Crystal, System, Theory, Remark, Result
amorphous In-Ga-Zn-O (In:Ga:Zn = 3:1:2), "Zn atom (bonded to 4 O; 3.58 Å from the defect) at interstitial H (charge -1; as H on metal; nearest metals Ga at 1.6 Å, In at 2.2 Å, Zn at 3.2 Å, Zn at 3.3 Å and Zn at 3.3 Å)", HSE06 on r2SCAN geometries, such values missed their lab check; a learned potential made the glass; usually not the lowest form at this charge, C_Q(⁶⁷Zn) -28.8 MHz
low-density amorphous InGaZnO4 (5.24 g/cm³), "Zn atom (bonded to 3 O and 1 H; to 4 O without the defect; 1.89 Å from the defect) at an O vacancy holding two H (charge 0; as two H on metals; the missing O was bonded to 2 Ga and 2 Zn; nearest metals Ga at 1.8 Å, Zn at 2.1 Å, Ga at 2.7 Å, Zn at 2.7 Å and Zn at 3.6 Å)", r²SCAN, "such values missed their lab check; a learned potential made the glass; includes a lasting rearrangement of the glass; the sign means little, as η is near 1", C_Q(⁶⁷Zn) -27.4 MHz; quadrupolar asymmetry parameter ηQ 0.99
amorphous GaZnO_x (Ga/Zn = 1/1), "Zn atom (bonded to 4 O; 2.96 Å from the defect) at an O vacancy holding one H (charge +1; as H on metal; the missing O was bonded to 2 Ga and 2 Zn; nearest metals Zn at 1.8 Å, Zn at 2.0 Å, Ga at 2.5 Å, Zn at 3.0 Å and Ga at 3.0 Å)", LAK on r2SCAN geometries, such values missed their lab check; a learned potential made the glass, C_Q(⁶⁷Zn) -22.7 MHz
amorphous In-Ga-Zn-O (In:Ga:Zn = 5:1:6), "Zn atom (bonded to 5 O; 3.98 Å from the defect) at an O vacancy (charge +2; the missing O was bonded to 2 In and 2 Zn; nearest metals Zn at 2.3 Å, In at 2.4 Å, Zn at 2.5 Å, In at 2.6 Å and Zn at 3.0 Å)", LAK on r2SCAN geometries, such values missed their lab check; a learned potential made the glass, C_Q(⁶⁷Zn) -17.7 MHz
amorphous GaZnO_x (Ga/Zn = 1/2), "Zn atom (bonded to 4 O; 2.51 Å from the defect) at interstitial H (charge +1; as a hydroxyl; nearest metals Ga at 2.4 Å, Zn at 2.5 Å, Zn at 2.6 Å, Ga at 2.8 Å and Zn at 3.1 Å)", HSE06 on r2SCAN geometries, such values missed their lab check; a learned potential made the glass, C_Q(⁶⁷Zn) -19.2 MHz
amorphous InZnO_x (In/Zn = 5/1), "Zn atom (bonded to 4 O; 3.07 Å from the defect) at interstitial H (charge -1; as H on metal; nearest metals Zn at 1.6 Å, In at 1.9 Å, In at 2.9 Å, Zn at 3.1 Å and In at 3.5 Å)", HSE06 on r2SCAN geometries, such values missed their lab check; a learned potential made the glass; usually not the lowest form at this charge, C_Q(⁶⁷Zn) 18.4 MHz
amorphous GaZnO_x (Ga/Zn = 2/1), "Zn atom (bonded to 4 O at 1.94 to 2.01 Å), defect-free, melt-quenched sample 2", HSE06 on r2SCAN geometries, such values missed their lab check; a learned potential made the glass, C_Q(⁶⁷Zn) 18.4 MHz
amorphous InZnO_x (In/Zn = 1/1), "Zn atom (bonded to 4 O; 2.75 Å from the defect) at interstitial H (charge +1; as a hydroxyl; nearest metals Zn at 2.3 Å, Zn at 2.5 Å, In at 2.7 Å, Zn at 2.7 Å and In at 2.9 Å)", HSE06 on r2SCAN geometries, such values missed their lab check; a learned potential made the glass; includes a lasting rearrangement of the glass, C_Q(⁶⁷Zn) -23.0 MHz
amorphous In-Ga-Zn-O (In:Ga:Zn = 2:1:1), "Zn atom (bonded to 5 O; 3.41 Å from the defect) at interstitial H (charge -1; as H on metal; nearest metals Ga at 1.7 Å, Ga at 1.7 Å, Ga at 2.8 Å, Ga at 3.1 Å and Zn at 3.3 Å)", r²SCAN, such values missed their lab check; a learned potential made the glass; usually not the lowest form at this charge, C_Q(⁶⁷Zn) -39.4 MHz; quadrupolar asymmetry parameter ηQ 0.37
amorphous In-Ga-Zn oxide (In:Ga:Zn = 1:2:1), "Zn atom (bonded to 3 O and 1 H; to 4 O without the defect; 1.69 Å from the defect) at an O vacancy holding two H (charge 0; as two H on metals; the missing O was bonded to 1 Ga and 3 Zn; nearest metals Zn at 1.7 Å, Zn at 1.9 Å, Zn at 1.9 Å, Ga at 2.4 Å and In at 3.5 Å)", LAK on r2SCAN geometries, such values missed their lab check; a learned potential made the glass; includes a lasting rearrangement of the glass, C_Q(⁶⁷Zn) 24.2 MHz
amorphous InZnO_x (In/Zn = 1/2), "Zn atom (bonded to 4 O; to 5 O without the defect; 3.51 Å from the defect) at an O vacancy holding one H (charge +1; as H on metal; the missing O was bonded to 2 In and 2 Zn; nearest metals Zn at 1.9 Å, In at 2.1 Å, In at 2.3 Å, Zn at 2.9 Å and Zn at 3.5 Å)", HSE06 on r2SCAN geometries, such values missed their lab check; a learned potential made the glass, C_Q(⁶⁷Zn) -18.0 MHz
amorphous In-Ga-Zn-O (In:Ga:Zn = 1:1:2), "Zn atom (bonded to 4 O; to 5 O without the defect; 2.54 Å from the defect) at interstitial H (charge -1; as a hydroxyl; nearest metals Zn at 2.5 Å, Zn at 2.5 Å, Zn at 2.6 Å, Ga at 2.7 Å and In at 2.8 Å)", LAK on r2SCAN geometries, "such values missed their lab check; a learned potential made the glass; metals trap two of the electrons, and in HSE06 such forms are almost never as stable as charge +1; includes a lasting rearrangement of the glass; the sign means little, as η is near 1", C_Q(⁶⁷Zn) -18.7 MHz
amorphous In-Ga-Zn-O (In:Ga:Zn = 1:1:4), "Zn atom (bonded to 3 O and 1 H; to 4 O without the defect; 1.95 Å from the defect) at an O vacancy holding two H (charge 0; as two H on metals; the missing O was bonded to 1 In and 3 Zn; nearest metals Zn at 1.9 Å, Zn at 2.1 Å, Zn at 2.3 Å, In at 2.6 Å and Zn at 3.1 Å)", r²SCAN, such values missed their lab check; a learned potential made the glass, C_Q(⁶⁷Zn) 37.5 MHz; quadrupolar asymmetry parameter ηQ 0.61
amorphous In-Ga-Zn-O (In:Ga:Zn = 2:1:3), "Zn atom (bonded to 5 O at 1.96 to 2.16 Å), defect-free, melt-quenched sample 2", HSE06 on r2SCAN geometries, such values missed their lab check; a learned potential made the glass, C_Q(⁶⁷Zn) 30.6 MHz
amorphous GaZnO_x (Ga/Zn = 5/1), "Zn atom (bonded to 4 O; 3.60 Å from the defect) at an O vacancy (charge 0; the missing O was bonded to 3 Ga; nearest metals Ga at 1.5 Å, Ga at 1.9 Å, Ga at 2.5 Å, Ga at 3.1 Å and Ga at 3.5 Å)", r²SCAN, such values missed their lab check; a learned potential made the glass, C_Q(⁶⁷Zn) 37.9 MHz; quadrupolar asymmetry parameter ηQ 0.78
amorphous In-Ga-Zn oxide (In:Ga:Zn = 1:3:6), "Zn atom (bonded to 4 O; 2.48 Å from the defect) at an O vacancy (charge +2; the missing O was bonded to 1 Ga and 2 Zn; nearest metals Zn at 1.9 Å, Ga at 2.4 Å, Zn at 2.5 Å, Ga at 2.8 Å and Zn at 3.6 Å)", LAK on r2SCAN geometries, such values missed their lab check; a learned potential made the glass, C_Q(⁶⁷Zn) -40.9 MHz
amorphous In-Ga-Zn-O (In:Ga:Zn = 4:2:3), "Zn atom (bonded to 4 O; to 5 O without the defect; 2.35 Å from the defect) at an O vacancy holding one H (charge +1; as H on metal; the missing O was bonded to 1 In, 1 Ga and 1 Zn; nearest metals Ga at 1.9 Å, Zn at 2.3 Å, In at 2.6 Å, Zn at 3.0 Å and In at 3.5 Å)", LAK on r2SCAN geometries, such values missed their lab check; a learned potential made the glass, C_Q(⁶⁷Zn) 50.2 MHz
amorphous InZnO_x (In/Zn = 1/3), "Zn atom (bonded to 4 O; 2.86 Å from the defect) at interstitial H (charge +1; as a hydroxyl; nearest metals Zn at 2.4 Å, Zn at 2.4 Å, Zn at 2.5 Å, Zn at 2.9 Å and Zn at 2.9 Å)", LAK on r2SCAN geometries, "such values missed their lab check; a learned potential made the glass; the sign means little, as η is near 1", C_Q(⁶⁷Zn) 22.4 MHz
amorphous In-Ga-Zn-O (In:Ga:Zn = 2:1:2), "Zn atom (bonded to 4 O; 3.29 Å from the defect) at an O vacancy holding one H (charge -1; as H on metal; the missing O was bonded to 2 In and 2 Zn; nearest metals Zn at 2.0 Å, In at 2.1 Å, In at 2.3 Å, Zn at 2.4 Å and Ga at 2.7 Å)", LAK on r2SCAN geometries, "such values missed their lab check; a learned potential made the glass; it may ionize in a larger cell; metals trap two of the electrons, and in HSE06 such forms are almost never as stable as charge +1", C_Q(⁶⁷Zn) 19.8 MHz
amorphous In-Zn oxide (In:Zn = 1:5), "Zn atom (bonded to 5 O at 1.96 to 2.20 Å), defect-free, quenched sample 2", HSE06 on r2SCAN geometries, such values missed their lab check; a learned potential made the glass, C_Q(⁶⁷Zn) 18.0 MHz
amorphous In-Ga-Zn-O (In:Ga:Zn = 1:3:2), "Zn atom (bonded to 3 O and 1 H; to 4 O without the defect; 1.91 Å from the defect) at an O vacancy holding one H (charge +1; as H on metal; the missing O was bonded to 1 In, 1 Ga and 2 Zn; nearest metals Ga at 1.7 Å, Zn at 2.1 Å, Zn at 2.3 Å, In at 2.8 Å and Ga at 3.5 Å)", HSE06 on r2SCAN geometries, such values missed their lab check; a learned potential made the glass, C_Q(⁶⁷Zn) 40.8 MHz
amorphous In-Ga-Zn oxide (In:Ga:Zn = 3:1:1), "Zn atom (bonded to 4 O; 2.57 Å from the defect) at an O vacancy holding one H (charge +1; as H on metal; the missing O was bonded to 2 In, 1 Ga and 1 Zn; nearest metals Ga at 1.9 Å, In at 2.4 Å, In at 2.5 Å, Zn at 2.6 Å and In at 3.4 Å)", LAK on r2SCAN geometries, such values missed their lab check; a learned potential made the glass, C_Q(⁶⁷Zn) -29.5 MHz
amorphous Ga-Zn oxide (Ga:Zn = 1:5), "Zn atom (bonded to 4 O; 2.79 Å from the defect) at interstitial H (charge -1; as H on metal; nearest metals Zn at 1.6 Å, Zn at 2.7 Å, Zn at 2.8 Å, Zn at 3.0 Å and Zn at 3.2 Å)", r²SCAN, such values missed their lab check; a learned potential made the glass; usually not the lowest form at this charge; includes a lasting rearrangement of the glass, C_Q(⁶⁷Zn) 18.3 MHz; quadrupolar asymmetry parameter ηQ 0.59
amorphous In-Ga-Zn oxide (In:Ga:Zn = 5:1:3), "Zn atom (bonded to 4 O; 2.38 Å from the defect) at interstitial H (charge -1; as H on metal; nearest metals In at 2.0 Å, In at 2.0 Å, Zn at 2.4 Å, Zn at 2.8 Å and In at 3.6 Å)", HSE06 on r2SCAN geometries, such values missed their lab check; a learned potential made the glass; usually not the lowest form at this charge, C_Q(⁶⁷Zn) 16.6 MHz